DFT results

The band of the Si-O stretch of OH bonded to Si (mixed with the motion of the slab's own bonds; bend of OH bonded to Si; the higher in wavenumber of 2 such; 6 modes per cell) at the reacting site before the step O-MoOCl3* + NH3 → O-MoOCl2(NH2)* + HCl (earlier: MoOCl4 binds at O-H and loses Cl as HCl) on α-cristobalite SiO2(101) with 4.9 single silanols per nm² (1.6 nm² cell) was studied in DFT-PBEsol (remark: not checked against measurements; rough, from few k-points), where its total in-plane IR intensity per cell (both components added) equals 530 km/mol.